Simulation summary

When Ni19Ge12 (No. 5) is calculated with DFT (r2SCAN), the r²SCAN fraction of the positive part of CTE(300 K) compensated by modes with γi < 0 is 0.00 % and the orientationally averaged coefficient of linear thermal expansion αL at 300 K from fully quasiharmonic r²SCAN calculations is 13.4 ppm/K.

When MgSn(BO3)2 (No. 148) (temperature: 300, grain: 1000) is calculated with hybrid DFT (HSE06), the phonon thermal conductivity along c at 300 K from Boltzmann transport calculations with the HSE06 hybrid functional is 10.73 W/mK.

We ran HSEsol on gallium monoarsenide and found that its calculated band gap Eg is 1.42 eV. When it is measured, the band gap is 1.43 eV (zincblende).

We ran DFT (r2SCAN) on the (001) surface of ZrTa3B4 (Pmm2) and found that its γ_surf is 2.80 J/m^2.